First-principles data

Formula	Symmetry	Case	Method	Remark	Result
La2CrAlO6	R-3	neutral Al vacancy, 40-atom cell, from the pure elements	WC	doubtful: it includes the strain energy of another functional's geometry	defect formation energy 7.17 eV
GaIn8La6Ge	I4/m, tetragonal	-	DFT-PBEsol	-	density 7.160 g/cm³; mean distance to the nearest neighbour 2.991 Å; lattice constant a 8.540 Å; lattice constant c 12.05 Å; mean distance from Ge to its 6 nearest neighbours 3.052 Å; mean distance from Ga to its 6 nearest neighbours 3.219 Å
Zr3Si2	-	(100) slab, about 11 Å thick, with As for the outermost Si	DFT-r2SCAN	-	work function 3.72 eV
calcite calcium carbonate	-	neutral Ca vacancy, 40-atom cell	DFT-PBEsol	-	net spin moment of the cell 2 μB; largest spin moment on one atom 0.131 μB
ordered Ge0.5Si2.5N4	I-4, tetragonal	Ga substitutional on Si (site 1 of 2), 1 in 10	PET-MAD-S 1.6+D3(BJ) (machine-learned potential)	-	substitution energy 2.85 eV
In3P2As	I-4m2, tetragonal	-	HSE06@PBE	-	calculated band gap 0.97 eV
ordered Ge1.5Si1.5N4	P31c, trigonal	Sn substitutional on Si, 1 in 6	PBE+D3(BJ)	doubtful: it includes the strain energy of another functional's geometry	substitution energy 4.32 eV
WTa	P2/m, monoclinic	-	rev-vdW-DF2	-	calculated band gap 0.00 eV
rock-salt YN	Fm-3m	(001) surface, 9.8 Å film	HSE06@PBE	-	electron affinity 2.51 eV
MnPtSb	F-43m	(110) surface, 11.0 Å film	DFT (LDA)	-	surface energy 1.44 J/m2
tetragonal zirconium oxysulfide	P4/nmm, tetragonal	(100) face, 9.0 Å film	PBEsol0	-	calculated smallest direct gap 3.135 eV
AlMoNbC	P-6m2, hexagonal	Cd substitutional on Al (next to 6 Al and 6 Nb), 25% Cd	AM05	-	density of states within about 0.4 eV of the Fermi level 0.537 states/eV per atom
Ta2GaScO8	Cm, monoclinic	-	revPBE	doubtful: the cell and its end members may not have kept one structure	energy of mixing from ScTaO4 and GaTaO4 in the Cmc21 structure -13.72 meV/atom
HfZrC	Pmn21	Y substituting for Hf, 1 in 8	DFT (LDA)	-	density of states within about 0.4 eV of the Fermi level 0.692 states/eV per atom
rock-salt RbF	Fm-3m	(001) surface, 11.2 Å film	DFT-PBEsol	-	ionization energy 5.74 eV
In3TeSeS	Cm, monoclinic	two-dimensional (2D) nanosheet, 1 layer	r2SCAN+D4	-	calculated smallest direct gap 1.963 eV